formula; space group; case; method; remark; result
gas-phase DEA channel RuF(OH) + e⁻ → RuF + OH⁻; -; -; CCSD(T)//ωB97X-D3(BJ); not checked against measurements; thermochemical threshold at 0 K 2.48 eV
SrHgSn; P63mc; r2SCAN structure; DFT-r2SCAN; its Fermi surface is small, so slight doping could change this greatly; "ballistic-limit conductance per cross-sectional area, current crossing the (0001) plane 0.0396 ×10¹⁵ S/m²; ballistic-limit conductance per cross-sectional area, current crossing the (10-10) plane 0.0524 ×10¹⁵ S/m²; ballistic-limit conductance per cross-sectional area, current crossing the (11-20) plane 0.0521 ×10¹⁵ S/m²; ballistic-limit conductance per cross-sectional area, current crossing the (10-11) plane 0.0499 ×10¹⁵ S/m²"
gas-phase ion-pair formation e⁻ + TiCl3(OSiMe3) → TiCl3⁻ + OSiMe3⁺ (rearranged) + e⁻; -; -; PBE0-D3(BJ)//ωB97X-D3(BJ); not checked against measurements; thermochemical threshold at 0 K 8.69 eV
HCN adsorbed on Si-terminated TaSi2(10-12); -; -; r²SCAN+rVV10//rev-vdW-DF2; the same calculation in rev-vdW-DF2 missed its lab check; "adsorption energy ΔE_ads (exothermic negative) -2.22 eV; ΔE_form with CH4, NH3 and H2 gases as the energy reference 1.37 eV"
gaseous BF(OH)2; -; name: fluorodihydroxyborane; ωB97M-V//ωB97X-D3(BJ); not checked against measurements; "IE_v 12.67 eV; adiabatic ionization energy 12.15 eV"
Te(SiMe3)2 adsorbed on hydroxylated α-Al2O3(0001), with 15.3 bridging OH per nm²; -; coverage 0.73 per nm², intact; ωB97M-V//r²SCAN+rVV10; not checked against measurements; adsorbate binding energy E_b (more negative = stronger binding) -0.97 eV
surface-bound CH3CH2CH2CH on (210)-oriented TiSi (silicon termination, axial lengths b < c < a); -; -; r²SCAN+rVV10//rev-vdW-DF2; the same calculation in rev-vdW-DF2 missed its lab check; ΔE_f [CH4(g)/H2(g) reference] 2.43 eV
clean copper (111) surface; -; "MoO2Cl2 adsorbed on a full inhibitor layer of pyridine (bound by pyridine → C5H4N* + ½ H2; 4.7 per nm²), 1.48 nm² cell, gas at 10 Pa"; transition-state theory on optB88-vdW//r²SCAN+rVV10; "not checked against measurements; the adsorbed precursor is ionized, so this holds only at about one per cell; with estimated vibrations"; common logarithm of the fraction of sites occupied by the intact molecule at equilibrium at 400 °C, disregarding reactions -4.1
the gas-phase ligand exchange MoCl4 + SiH2I2 → MoCl3I + SiH2ClI; -; -; ωB97X-D3(BJ); -; "r_Mo–I (new bond in product 1) 2.54 Å; first-product Mayer bond order for the newly created Mo–I bond 1.26; Hirshfeld stockholder charge on the first product's molybdenum atom 0.54 e; r_Si–Cl (new bond in product 2) 2.04 Å; Mayer bond index for the Si-Cl bond formed in the second product 1.18; Hirshfeld atomic charge of Si in the second reaction product 0.30 e"
reaction Al(N(CH3)2)3* → Al(N(CH3)2)2* + N(CH3)2* on Al-terminated RuAl(100); -; -; harmonic transition-state theory on RPBE//rev-vdW-DF2; -; "log10 of the forward rate constant in s⁻¹ at 200 °C 6.7; log10 of the forward rate constant in s⁻¹ at 300 °C 7.9; log10 of the forward rate constant in s⁻¹ at 400 °C 8.7; log10 of the reverse reaction rate per site in s⁻¹ at unit coverages and 300 °C 8.8; base-10 logarithm of the reactive sticking coefficient at 300 °C -2.5"
clean a-InGaZnO4 slab; -; reaction H2 → H* + H* (dissociative adsorption), 1.16 nm² cell; r²SCAN+rVV10; "one patch of a glass that a learned potential made; charges from the smooth valence density"; "q_Bader(reacting Zn) at the TS 1.23 e; q_Bader(reacting O) at the TS -1.17 e"
formation of 2 NH2* from N2H4* on Mo(110) at a precoverage of 2.7 CH2CHCH2 nm⁻²; -; 1.12 nm² cell; harmonic transition-state theory on RPBE//rev-vdW-DF2; any barrier to entering the layer is left out; log10(reaction probability per collision from the gas) at 300 °C, site blocking by the layer ignored -3.6